Within HLE17, GeSn2Te3 (space group P-3m1) is found to have a theoretical minimum vertical band gap of 0.570 eV.
Be3CdS3Se (space group Pmm2, #25) (-1.5% axial strain in the [100] direction) was studied in HSE06, where its theoretical minimum vertical band gap equals 3.666 eV, its ΔE vs. the undeformed cell equals 1.577 meV atom⁻¹ and its uniaxial stress σ (positive in tension) equals -1.956 GPa.
Within r²SCAN0, K5H4F (space group R-3m, #166) is found to have a theoretical minimum vertical band gap of 5.737 eV.
wurtzite AlP (under 2 GPa) was studied in HSE06, where its theoretical minimum vertical band gap equals 3.384 eV. When AlP (F-43m) at ambient pressure is measured, the smallest direct gap is 3.56 eV (300 K).
Within PBEsol, MgAg2TiSe4 (space group I-4) (+0.75% shear strain between [110] and [001]) is found to have a theoretical minimum vertical band gap of 1.390 eV.
Within vdW-DF-cx, SnGeSiN4 (space group Imma) is found to have a theoretical minimum vertical band gap of 0.938 eV.
Within DD-RSH-CAM, GaNbCl6 (space group R-3, #148) is found to have a theoretical minimum vertical band gap of 2.543 eV.
Within HSE06, MgK2H3F (space group Immm, #71) (under 6 GPa) is found to have a theoretical minimum vertical band gap of 5.385 eV.
CdMg3STe3 (space group R3m, #160) (constrained to the Mg3ZnSTe3 lattice) was studied in HSE06, where its theoretical minimum vertical band gap equals 2.623 eV.
Within HSE06, As2S2Te (space group R3m, #160) (constrained to the Sb2S2Te lattice) is found to have a theoretical minimum vertical band gap of 1.172 eV.
ScCsS2 (space group P63/mmc, #194) was studied in r²SCAN+D3(BJ)-ATM, where its theoretical minimum vertical band gap equals 2.929 eV.
ordered Sc0.5Al0.5N (space group P3m1, #156) (under biaxial strain of -1.6% in the (0001) plane) was studied in HSE06, where its theoretical minimum vertical band gap equals 4.199 eV.